Calculated properties

[r²SCAN] ScMgZr2C in P4/mmm, #123: closest Sc–C contact distance = 2.29 Å, closest Zr–C contact distance = 2.30 Å, closest Mg–Zr contact distance = 3.25 Å
[r2SCAN+rVV10] La5GaTe8 in I-4: closest La–Te contact distance = 3.24 Å, closest Ga–Te contact distance = 3.25 Å
[r²SCAN] Y4Si2C in C2/m, #12: first-neighbor distance r(Si–Si) = 2.40 Å, closest Y–C contact distance = 2.46 Å
[r²SCAN] Mn2ScZrS6 in R3: closest Mn–S contact distance = 2.48 Å, closest Zr–S contact distance = 2.54 Å, closest Sc–S contact distance = 2.55 Å
[r²SCAN] tetragonal double perovskite Sr2CdWO6 in I4/m, #87: closest W–O contact distance = 1.92 Å, closest Cd–O contact distance = 2.24 Å, closest Sr–O contact distance = 2.58 Å
[r2SCAN+U] PbCuTe2O7 in Pbcm, #57: closest Te–O contact distance = 1.86 Å, closest Cu–O contact distance = 1.94 Å, closest Pb–O contact distance = 2.56 Å
[r²SCAN] Ba4UPu3O12 in C2/m: closest U–O contact distance = 2.15 Å, closest Pu–O contact distance = 2.23 Å, closest Ba–O contact distance = 2.67 Å
[r²SCAN] NbAuAl in P-6m2, #187: closest Au–Al contact distance = 2.53 Å, closest Nb–Au contact distance = 2.95 Å
[r²SCAN] Fe2Pd3Pt2 in Cmmm, #65: closest Fe–Pt contact distance = 2.63 Å, closest Fe–Pd contact distance = 2.64 Å, first-neighbor distance r(Pd–Pd) = 2.73 Å
[r2SCAN+rVV10] TlSrTaS4 in P2_1/m, #11: closest Ta–S contact distance = 2.27 Å, closest Sr–S contact distance = 3.02 Å, closest Tl–S contact distance = 3.25 Å
[r2SCAN+rVV10] CsTlZn2Cl8 in R-3, #148: closest Zn–Cl contact distance = 2.19 Å, closest Tl–Cl contact distance = 2.61 Å, closest Cs–Cl contact distance = 3.65 Å
[r2SCAN+rVV10] IrF6 (iridium hexafluoride) in Pnma, #62: closest Ir–F contact distance = 1.84 Å
[r2SCAN+U] Cs2MnF4 (cesium tetrafluoromanganate(II)) in I4/mmm, #139: closest Mn–F contact distance = 2.10 Å, closest Cs–F contact distance = 3.07 Å
[r2SCAN+rVV10] Tl2PaSn2S6 in C2/m, #12: closest Pa–S contact distance = 2.65 Å, closest Sn–S contact distance = 2.75 Å, closest Tl–S contact distance = 3.16 Å
[r²SCAN] Ba2MgNiIn6 in R-3m: closest Ni–In contact distance = 2.52 Å, closest Mg–In contact distance = 2.91 Å, closest Ba–In contact distance = 3.81 Å
[r²SCAN] HfZrCSe in P-6m2, #187: closest Hf–C contact distance = 2.29 Å, closest Zr–C contact distance = 2.35 Å, closest Hf–Se contact distance = 2.77 Å, closest Zr–Se contact distance = 2.79 Å